{"compound": "Mg6BiAs3", "space_group": "Cm", "method": "HSEsol", "remark": "doubtful: it includes the strain energy of another functional's geometry", "mixing energy relative to Mg3Bi2 and Mg3As2 in the P-3m1 structure [meV/atom]": 33.15}